Calculated properties

monoclinic AgTeBr [P21/m] by r2SCAN+rVV10 => nearest neighbours (Ag–Te) 2.67 Å, nearest neighbours (Ag–Br) 2.75 Å
orthorhombic CaYPt [Pnma] by DFT (r2SCAN) => states at the Fermi level per eV per atom of its element (Ca 3d) 0.42, states at the Fermi level per eV per atom of its element (Y 4d) 1.26, states at the Fermi level per eV per atom of its element (Pt 5d) 0.13
rhombohedral Zn2In2S5 [R3m] by r2SCAN+rVV10 => bulk over shear modulus 2.60, longitudinal sound speed 4.64 km/s, transverse sound speed 2.34 km/s, mean sound speed 2.62 km/s, Debye temperature 280 K, minimum lattice thermal conductivity 0.66 W/(m K)
triclinic Ca10(AsO4)6(CO3) [P1] by DFT (r2SCAN) => volume 13.2 Å³ per atom
tetragonal InBr [I41/amd] by r2SCAN+rVV10 shifted to the HSE06 gap => refractive index at long wavelengths 2.70, electronic permittivity 7.31, refractive index at 589 nm 3.23, birefringence at long wavelengths 0.021, birefringence at 589 nm 0.170, onset of direct absorption at 1 per μm 1.86 eV [measured: InBr (Cmcm): electronic permittivity = 6.5]
ScFe2C2 [Fddd] by DFT (r2SCAN) => volume 10.3 Å³ per atom
cubic TaNi2Zn [Fm-3m] by DFT (r2SCAN) => nearest neighbours (Ni–Zn) 2.55 Å, nearest neighbours (Ta–Ni) 2.55 Å
monoclinic Bi2CoGaO6 [Cm] by r2SCAN+U => shear modulus 38.3 GPa, Young's modulus 100 GPa, Poisson ratio 0.31, density 8.10 g/cm³, hydrostatic bulk modulus 77.7 GPa, universal anisotropy index 3.5
Y2FeCrO6 [P21/c] by hybrid DFT (HSE06) => sizes of the largest moments within atomic spheres (Fe) 4.02 μB, sizes of the largest moments within atomic spheres (Cr) 2.38 μB
trigonal Zr3GaCN [P-3m1] by DFT (r2SCAN) => mean interband ε2 from 800 to 2500 nm 35
orthorhombic CaCu2O4 [Pmna] by DFT (r2SCAN) => hole mass (along a) 2.0 m_e, hole mass (along b) 3.1 m_e, hole mass (along c) 38 m_e
orthorhombic Eu(OH)At [Pnma] by DFT (r2SCAN) => site moments (Eu) 6.74 μB
orthorhombic NaBa3Y3Si6O20 [Ama2] by DFT (r2SCAN) => electrons per atom (filled shells, O 2p) 5.2, band centre from the valence band top (filled shells, O 2p) -2.03 eV
monoclinic PdSiTe4 [C2/m] by r2SCAN+rVV10 => interband ε2 (3 eV) 9.9, interband ε2 (5 eV) 8.3
hexagonal Zr6CoGa2 [P-62m] by DFT (r2SCAN) => electrons per atom (filled shells, Zr 4d) 3.0, band centre from the Fermi level (filled shells, Zr 4d) -1.53 eV, electrons per atom (filled shells, Co 3d) 7.9, band centre from the Fermi level (filled shells, Co 3d) -2.08 eV, electrons per atom (filled shells, Ga 4s) 1.2, band centre from the Fermi level (filled shells, Ga 4s) -6.37 eV
Zr6Zn5Ga [Immm] by DFT (r2SCAN) => volume 18.4 Å³ per atom
tetragonal Nb3As [P42/n] by DFT (r2SCAN) => elastic constant (C16) -3.2 GPa
monoclinic C12H15NO2 [P21] by r2SCAN+rVV10 => electron density of states mass 4.7 m_e, effective density of conduction states at 300 K 2.6e+20 per cm³, distance to the next conduction band 0.23 eV, hole mass 14 m_e, hole density of states mass 9.5 m_e, effective density of valence states at 300 K 7.4e+20 per cm³
monoclinic SrMg3Si2 [C2/m] by hybrid DFT (HSE06) => calculated band gap 0.00 eV
monoclinic C10H6Cl2N2O2 [P21/c] by r2SCAN+rVV10 shifted to the HSE06 gap => refractive index at 589 nm (at 50° from a) 1.80, refractive index at 589 nm (along b) 1.81, refractive index at 589 nm (at 27° from c) 2.12
triclinic Li3FeV(P2O7)2 [P1] by hybrid DFT (HSE06) => sizes of the largest moments within atomic spheres (Fe) 3.42 μB, sizes of the largest moments within atomic spheres (V) 1.56 μB
cubic ScMgCuAu [F-43m] by DFT (r2SCAN) => mean Bader basin volume (Sc) 11.0 Å³, mean Bader basin volume (Mg) 5.9 Å³, mean Bader basin volume (Cu) 21.1 Å³, mean Bader basin volume (Au) 30.9 Å³
Ba6RhAg2Au [P21/c] by DFT (r2SCAN) => volume 41.2 Å³ per atom
cubic Y7Al [Fm-3m] by DFT (r2SCAN) => mean Bader basin volume (Y) 27.4 Å³, mean Bader basin volume (Al) 45.6 Å³
monoclinic ScCuSi [P21/m] by DFT (r2SCAN) => nearest neighbours (Cu–Si) 2.39 Å, nearest neighbours (Sc–Si) 2.72 Å
monoclinic Hf2Rh2BiSb [Pm] by hybrid DFT (HSE06) => calculated least direct gap 1.35 eV, calculated band gap with spin-orbit coupling 1.29 eV, calculated least direct gap with spin-orbit coupling 1.29 eV
tetragonal FePt4Cu3 [P4/mmm] by DFT (r2SCAN) => field gradient Vzz (Fe) -2.33 ×10²¹ V/m², field gradient's asymmetry (Fe) 0.01
trigonal SrPdWO6 [P312] by DFT (r2SCAN) => field gradient Vzz (O) 9.62 ×10²¹ V/m², field gradient's asymmetry (O) 0.23, quadrupole coupling size (O) 5.96 MHz, highest NQR line (O) 1.77 MHz
tetragonal CaCu2P2 [I4/mmm] by DFT (r2SCAN) => permittivity at 633 nm (ε1) 7.6, permittivity at 633 nm (ε2) 15
monoclinic Rh5Zn [C2/m] by DFT (r2SCAN) => volume 13.7 Å³ per atom
Sc6Sn2As [P-62m] by DFT (r2SCAN) => site moments (Sn) -0.03 μB, site moments (As) -0.03 μB
monoclinic CaMnF4 [C2/c] by r2SCAN+U => quadrupole coupling size (Mn) 23.7 MHz, highest NQR line (Mn) 6.68 MHz